Simulation summary

| formula | space group | case | observed | theory | remark | result |
|---|---|---|---|---|---|---|
| tetragonal MnAl3 | #136 | +0.8% biaxial strain in the (001) plane | - | DFT-r2SCAN | - | density of states N(E) averaged over approximately EF ± 0.4 eV 0.187 states/eV per atom; spin polarization ratio near the Fermi energy 22.40 %; maximum site-projected spin moment 1.159 μ_B |
| cubic ordered Mg0.5Zn0.5Al2O4 | #216 | at 8 GPa | - | DFT-PBEsol | - | volume 9.1 Å^3/atom |
| trigonal Ge3SeTe2 | #164 | - | - | WC | - | computed bandgap energy 0.31 eV |
| orthorhombic BaMg2LaFe | #74 | Imma order | - | PET-OMat-S (machine-learned potential) | - | volume 28.7 Å^3/atom |
| 4H-zinc monosulfide | - | - | ZnS (zincblende, F-43m): refractive index 2.4 (300 K) | G0W0+BSE | - | R(589 nm) 19.10 %; index of refraction n for 589 nm light 2.553 |
| WBi2 | I4/mcm | - | - | rev-vdW-DF2 | - | E_form 0.76 eV atom⁻¹ |
| cubic stannic sulfide (SnS2) | #227 | at 3 GPa | - | DFT-PBEsol | - | volume 21.7 Å^3/atom |
| monoclinic MgHfSi2O7 | #5 | - | - | DFT-PBEsol | - | volume 11.4 Å^3/atom |
| C8H6N2O2Se4 | P-1 | +0.8% biaxial strain in the (100) plane | - | DFT (LDA) | doubtful | CBM effective mass 0.63 mₑ |
| tetragonal CuW8 | #139 | - | - | SG4 | - | volume 15.4 Å^3/atom |
| trigonal KAgPtF6 | #149 | - | - | B3LYP | - | absorption edge at α = 10 μm⁻¹ 4.398 eV; R(589 nm) 4.712 %; index of refraction n for 589 nm light 1.554; extinction coefficient at 589 nm 0.000; index of refraction n for 193 nm light 1.703; extinction coefficient at 193 nm 0.006 |
| monoclinic HfTa2Pt2S10 | #12 | - | - | MS1 | - | R(589 nm) 33.94 %; index of refraction n for 589 nm light 2.873; extinction coefficient at 589 nm 1.548; index of refraction n for 193 nm light 2.142; extinction coefficient at 193 nm 1.457 |
| tetragonal Be2CuAlTe4 | #121 | - | - | SevenNet-l3i5 (machine-learned potential) | - | lowest optical-branch frequency at the BZ center (negative for an imaginary mode) 68.00 cm-1 |
| tetragonal Sr3In2O6 | #139 | -0.75% biaxial strain in the (001) plane | - | DFT-PBEsol | - | hole effective mass mh* harmonically averaged over directions 0.886 mₑ; total energy per atom referenced to zero strain 1.439 meV atom⁻¹; average in-plane stress (tensile positive) -1.808 GPa |
| tetragonal RbCuC2 | #131 | - | - | rSCAN | - | computed bandgap energy 2.05 eV |
| monoclinic Cu2HgSiSeTe3 | #8 | Cm order with 50% unlike pairs | - | r2SCAN-L | doubtful: it includes the strain energy of another functional's geometry | relative energy vs. the Cm ordering with 67% heteroatomic pairs 75.22 meV atom⁻¹ |
| CrFe2AuN | P4/mmm | - | - | mBEEF | - | net magnetic moment μ 1.77 Bohr magnetons per atom |
| orthorhombic PbCdSn2Te4 | #74 | - | - | AM05 | - | computed bandgap energy 0.00 eV |
| monoclinic Ca2RuRhO6 | #12 | - | - | DFT-r2SCAN | - | volume 11.1 Å^3/atom |
| rhombohedral Fe5Co2Ni | #160 | - | - | DFT-PBEsol | - | lowest optical-branch frequency at the BZ center (negative for an imaginary mode) 141.6 cm-1 |
| monoclinic SrCd2Sn2 | #11 | - | - | PET-OMat-S (machine-learned potential) | - | Voigt–Reuss–Hill shear modulus 12.58 GPa; modulus of elasticity (Hill average) 34.05 GPa; Voigt-Reuss-Hill Poisson ratio ν_VRH 0.354; longitudinal wave velocity of the polycrystalline aggregate 2.980 km/s; polycrystalline shear wave velocity 1.418 km/s; Debye temperature derived from elastic moduli 154.2 K |
| TeAsBr | P21/m | - | - | vdW-DF-cx | - | lowest optical-branch frequency at the BZ center (negative for an imaginary mode) 59.85 cm-1 |
| NbTa2W5 | Pm | - | - | DFT-HSE06 | - | density of states N(E) averaged over approximately EF ± 0.2 eV 0.481 states/eV per atom |
| cubic Mn4FeRu3Ni4Al4 | #215 | on the lattice of Mn4FeRu3Ni4Ga4 | - | DFT-PBEsol | - | computed bandgap energy 0.00 eV |